Calculated properties

| crystal | case | functional | remark | result |
|---|---|---|---|---|
| SiH3N(CH3)2 adsorbed on Ni-terminated δ-Ni2Si(100) (axes b < a < c) precovered with 2.9 CH2CHCH2 per nm² | 1.05 nm² cell | optB88-vdW//rev-vdW-DF2 | the same calculation in rev-vdW-DF2 missed its lab check on clean surfaces; the layer rearranges into a higher form than its reference, and a lower one may exist; it may split as it lands | binding energy to the surface (negative if bound) -1.32 eV |
| beta-gallium oxide | defect pair of an aluminum atom occupying a gallium lattice site and a magnesium atom occupying a gallium lattice site (AlGa–MgGa), global-minimum configuration found for each charge state | DFT-HSE06 | the supercell may bias an open shell's anisotropy; not checked against measurements | minimum eigenvalue of the elastic dipole tensor P(q = +1), electron chemical potential at the VBM (positive for a defect that expands the host) -0.3 eV; middle principal elastic dipole moment at charge +1, Fermi level at VBM (sign convention: positive expands the crystal) 2.6 eV; maximum eigenvalue of the elastic dipole tensor P_ij for q = +1 and E_F = E_VBM (positive = expansive) 4.2 eV |
| amorphous oxide of In and Ga in the atomic ratio 2:1 | O atom (bonded to 2 In and 2 Ga; to 2 In and 1 Ga without the defect; 3.14 Å from the defect) at interstitial H (charge -1; as a hydroxyl; nearest metals Ga at 2.4 Å, In at 2.5 Å, In at 2.7 Å, In at 2.7 Å and In at 2.8 Å) | LAK on r²SCAN geometries | such values missed their lab check; a learned potential made the glass; metals trap two of the electrons, and in HSE06 such forms are almost never as stable as charge +1; the sign means little, as η is near 1 | ¹⁷O quadrupole coupling constant (C_Q) 3.21 MHz |
| pristine W(110) slab | gain peak (mostly the bend of NH bonded to C and two W; the lower in wavenumber of 2 such) in the infrared difference spectrum (after less before, reacting groups only, field normal to the surface, 20 cm-1 line width) of the step aniline → NHPh* + H* (aniline dissociates at a bond to H), 1.1 nm² supercell | r²SCAN+rVV10 | such values missed their lab check in r2SCAN+rVV10; the product may have lower forms | vibrational frequency in the harmonic approximation 1201 cm-1 |